rev-vdW-DF2 run on the reaction Al(hfac)(CH3)* → Al(CH3)* + hfac* on Rh(100), hfac: hexafluoroacetylacetonate finished: aluminum-oxygen distance in the activated complex (bond being broken) = 3.60 angstrom, abs(ν_imag) at the TS, rigid slab = 77 1/cm, net charge on the adsorbate at the saddle point (Bader partitioning) = 0.15 e, ZPE difference between transition state and initial state = -0.04 eV
rev-vdW-DF2 run on reaction Al(dmap)(CH3)2* → Al(CH3)2* + dmap* on Cu(111), dmap: 1-dimethylamino-2-propoxide (remark: DFT didn't follow the whole path) finished: aluminum-oxygen distance in the activated complex (bond being broken) = 2.96 angstrom, abs(ν_imag) at the TS, rigid slab = 100 1/cm, net charge on the adsorbate at the saddle point (Bader partitioning) = -0.04 e, ZPE difference between transition state and initial state = -0.05 eV